First-principles data

At the LAK on r2SCAN geometries level, a Zn atom (bonded to 4 O at 1.93 to 2.04 Å) in amorphous GaZnO_x (Ga/Zn = 1/1) (defect-free quenched configuration #2) (remark: such values missed their lab check; a learned potential made the glass) shows a quadrupole coupling C_Q of ⁶⁷Zn of 13.5 MHz.
According to HSE06 on r2SCAN geometries, a Zn atom (neighbours O at 1.94, 1.95 and 2.02 Å; H at 1.66 Å; nearest metal Zn at 2.93 Å; 1.66 Å from the defect) at an O vacancy holding two H (charge 0; as two H on metals; the missing O was bonded to 3 In and 1 Zn; nearest metals In at 2.1 Å, In at 2.3 Å, Zn at 2.3 Å, In at 2.4 Å and Zn at 2.9 Å) in amorphous-phase InGaZnO4 (remark: such values missed their lab check; a learned potential made the glass; includes a lasting rearrangement of the glass) has a quadrupole coupling C_Q of ⁶⁷Zn of -16.3 MHz and a field-gradient asymmetry η of 0.82.
At the r²SCAN level, a Zn atom (bonded to 4 O; 3.88 Å from the defect) at an O vacancy (charge +2; the missing O was bonded to 3 In and 1 Zn; nearest metals In at 2.0 Å, In at 2.2 Å, In at 2.6 Å, Zn at 2.8 Å and Zn at 2.9 Å) in amorphous InZnO_x (In/Zn = 1/3) (remark: such values missed their lab check; a learned potential made the glass; includes a lasting rearrangement of the glass; the sign means little, as η is near 1) shows a quadrupole coupling C_Q of ⁶⁷Zn of 10.7 MHz and a field-gradient asymmetry η of 0.93.
At the HSE06 on r2SCAN geometries level, a Zn atom (bonded to 4 O; 3.50 Å from the defect) at an O vacancy holding two H (charge 0; as two H on metals; the missing O was bonded to 2 In and 1 Ga; nearest metals Ga at 1.8 Å, In at 2.1 Å, Zn at 3.0 Å, In at 3.2 Å and Zn at 3.4 Å) in amorphous oxide with a metal composition of In:Ga:Zn = 5:1:6 (remark: such values missed their lab check; a learned potential made the glass; includes a lasting rearrangement of the glass) shows a quadrupole coupling C_Q of ⁶⁷Zn of -20.7 MHz.
According to r²SCAN, a Zn atom (bonded to 4 O; 2.71 Å from the defect) at interstitial H (charge -1; as H on metal; nearest metals In at 1.8 Å, Ga at 2.6 Å, Zn at 2.7 Å, Zn at 2.7 Å and In at 2.7 Å) in amorphous oxide with a metal composition of In:Ga:Zn = 2:1:1 (remark: such values missed their lab check; a learned potential made the glass; usually not the lowest form at this charge; includes a lasting rearrangement of the glass) has a quadrupole coupling C_Q of ⁶⁷Zn of 18.0 MHz and a field-gradient asymmetry η of 0.61.
At the r²SCAN level, a Zn atom (bonded to 4 O; 3.01 Å from the defect) at interstitial H (charge -1; as a hydroxyl; nearest metals Ga at 2.4 Å, Zn at 2.5 Å, Zn at 2.5 Å, Zn at 2.6 Å and Zn at 3.0 Å) in amorphous Ga-Zn oxide (Ga:Zn = 1:2) (remark: such values missed their lab check; a learned potential made the glass; it may ionize in a larger cell; metals trap two of the electrons, and in HSE06 such forms are almost never as stable as charge +1) shows a quadrupole coupling C_Q of ⁶⁷Zn of -8.9 MHz and a field-gradient asymmetry η of 0.47.
At the r2SCAN with semicore states level, a Zn atom (bonded to 5 O at 1.94 to 2.28 Å) in amorphous In-Ga-Zn oxide (In:Ga:Zn = 1:3:6) (defect-free, quenched sample 2) (remark: such values missed their lab check; a learned potential made the glass) shows a quadrupole coupling C_Q of ⁶⁷Zn of 21.3 MHz.
At the HSE06 on r2SCAN geometries level, a Zn atom (bonded to 4 O; 3.96 Å from the defect) at an O vacancy holding two H (charge 0; as two H on metals; the missing O was bonded to 1 In, 1 Ga and 2 Zn; nearest metals Zn at 2.0 Å, Zn at 2.0 Å, Ga at 2.5 Å, In at 2.8 Å and Zn at 3.1 Å) in amorphous oxide with a metal composition of In:Ga:Zn = 2:1:2 (remark: such values missed their lab check; a learned potential made the glass; includes a lasting rearrangement of the glass) shows a quadrupole coupling C_Q of ⁶⁷Zn of -22.6 MHz.
At the r²SCAN level, a Zn atom (bonded to 4 O; 3.65 Å from the defect) at interstitial H (charge -1; as H on metal; nearest metals Zn at 1.6 Å, In at 2.1 Å, Ga at 2.7 Å, In at 2.8 Å and In at 3.3 Å) in amorphous oxide with a metal composition of In:Ga:Zn = 2:2:1 (remark: such values missed their lab check; a learned potential made the glass; usually not the lowest form at this charge; includes a lasting rearrangement of the glass) shows a quadrupole coupling C_Q of ⁶⁷Zn of -16.0 MHz and a field-gradient asymmetry η of 0.36.
At the r²SCAN level, a Zn atom (bonded to 4 O; 3.87 Å from the defect) at interstitial H (charge -1; as a hydroxyl; nearest metals Ga at 2.4 Å, Ga at 2.4 Å, In at 2.6 Å, In at 2.6 Å and Ga at 3.0 Å) in amorphous oxide with a metal composition of In:Ga:Zn = 1:3:2 (remark: such values missed their lab check; a learned potential made the glass; it may ionize in a larger cell; metals trap two of the electrons, and in HSE06 such forms are almost never as stable as charge +1) shows a quadrupole coupling C_Q of ⁶⁷Zn of -23.0 MHz and a field-gradient asymmetry η of 0.47.
According to HSE06 on r2SCAN geometries, a Zn atom (bonded to 5 O; 3.58 Å from the defect) at an O vacancy holding one H (charge +1; as H on metal; the missing O was bonded to 4 Zn; nearest metals Zn at 1.8 Å, Zn at 1.8 Å, Zn at 2.4 Å, Zn at 2.9 Å and Zn at 3.1 Å) in amorphous In-Zn oxide (In:Zn = 1:5) (remark: such values missed their lab check; a learned potential made the glass) has a quadrupole coupling C_Q of ⁶⁷Zn of 19.7 MHz.
According to r²SCAN, a Zn atom (bonded to 4 O; to 5 O without the defect; 2.62 Å from the defect) at interstitial H (charge -1; as a hydroxyl; nearest metals Zn at 2.5 Å, Zn at 2.6 Å, Zn at 2.7 Å, In at 2.8 Å and Zn at 3.0 Å) in amorphous InZnO_x (In/Zn = 1/1) (remark: such values missed their lab check; a learned potential made the glass; it may ionize in a larger cell; metals trap two of the electrons, and in HSE06 such forms are almost never as stable as charge +1; includes a lasting rearrangement of the glass) has a quadrupole coupling C_Q of ⁶⁷Zn of 35.6 MHz and a field-gradient asymmetry η of 0.83.
According to HSE06 on r2SCAN geometries, a Zn atom (bonded to 4 O; 2.91 Å from the defect) at an O vacancy holding one H (charge -1; as H on metal; the missing O was bonded to 1 Ga and 2 Zn; nearest metals Zn at 1.6 Å, Zn at 1.9 Å, Ga at 2.0 Å, Zn at 2.9 Å and Ga at 3.3 Å) in amorphous oxide with a metal composition of In:Ga:Zn = 1:1:2 (remark: such values missed their lab check; a learned potential made the glass; it may ionize in a larger cell; metals trap two of the electrons, and in HSE06 such forms are almost never as stable as charge +1) has a quadrupole coupling C_Q of ⁶⁷Zn of -27.8 MHz.
At the r²SCAN level, a Zn atom (bonded to 4 O; 3.64 Å from the defect) at an O vacancy holding one H (charge -1; as H on metal; the missing O was bonded to 1 In, 1 Ga and 2 Zn; nearest metals In at 1.4 Å, In at 2.1 Å, In at 2.1 Å, Zn at 3.0 Å and Ga at 3.4 Å) in amorphous In-Ga-Zn oxide (In:Ga:Zn = 4:2:3) (remark: such values missed their lab check; a learned potential made the glass; metals trap two of the electrons, and in HSE06 such forms are almost never as stable as charge +1; the sign means little, as η is near 1) shows a quadrupole coupling C_Q of ⁶⁷Zn of 23.2 MHz and a field-gradient asymmetry η of 0.95.
According to LAK on r2SCAN geometries, a Zn atom (bonded to 4 O; 2.56 Å from the defect) at interstitial H (charge +1; as a hydroxyl; nearest metals Zn at 2.4 Å, Zn at 2.4 Å, Zn at 2.6 Å, Zn at 2.8 Å and Zn at 2.8 Å) in amorphous GaZnO_x (Ga/Zn = 1/5) (remark: such values missed their lab check; a learned potential made the glass; includes a lasting rearrangement of the glass) has a quadrupole coupling C_Q of ⁶⁷Zn of -22.3 MHz.
According to LAK on r2SCAN geometries, a Zn atom (bonded to 5 O; 2.40 Å from the defect) at an O vacancy holding one H (charge -1; as H on metal; the missing O was bonded to 3 Ga; nearest metals Ga at 1.8 Å, Ga at 2.0 Å, Ga at 2.3 Å, In at 2.8 Å and Ga at 2.9 Å) in amorphous oxide with a metal composition of In:Ga:Zn = 1:4:1 (remark: such values missed their lab check; a learned potential made the glass; metals trap two of the electrons, and in HSE06 such forms are almost never as stable as charge +1; includes a lasting rearrangement of the glass) has a quadrupole coupling C_Q of ⁶⁷Zn of 14.6 MHz.
At the r²SCAN level, a Zn atom (bonded to 4 O; 3.41 Å from the defect) at an O vacancy (charge +2; the missing O was bonded to 1 In and 2 Ga; nearest metals In at 1.8 Å, Ga at 2.1 Å, Ga at 2.9 Å, Zn at 3.2 Å and Ga at 3.3 Å) in amorphous oxide with a metal composition of In:Ga:Zn = 1:2:1 (remark: such values missed their lab check; a learned potential made the glass) shows a quadrupole coupling C_Q of ⁶⁷Zn of 16.8 MHz and a field-gradient asymmetry η of 0.58.
According to LAK on r2SCAN geometries, a Zn atom (bonded to 4 O; 2.71 Å from the defect) at an O vacancy holding one H (charge -1; as H on metal; the missing O was bonded to 4 Zn; nearest metals Zn at 1.5 Å, Zn at 1.7 Å, In at 2.1 Å, Zn at 2.7 Å and Zn at 3.3 Å) in amorphous oxide with a metal composition of In:Ga:Zn = 1:1:4 (remark: such values missed their lab check; a learned potential made the glass; it may ionize in a larger cell; metals trap two of the electrons, and in HSE06 such forms are almost never as stable as charge +1) has a quadrupole coupling C_Q of ⁶⁷Zn of 28.5 MHz.
At the HSE06 on r2SCAN geometries level, a Zn atom (bonded to 4 O at 1.86 to 2.05 Å) in amorphous oxide with a metal composition of In:Ga:Zn = 3:1:2 (defect-free quenched configuration #3) (remark: such values missed their lab check; a learned potential made the glass) shows a quadrupole coupling C_Q of ⁶⁷Zn of -27.4 MHz.